1. K4ZnP2 (#166), [0001]–[1-100] shear strain: +3%: MACE-MPA-0 (machine-learned potential) energy relative to the unstrained cell 0.534 meV/atom, shear stress 0.169 GPa
2. Ti3Mo5N8 (#25), uniaxially strained by +3% along [001]: DFT (PBE) volume 10.1 Å³ per atom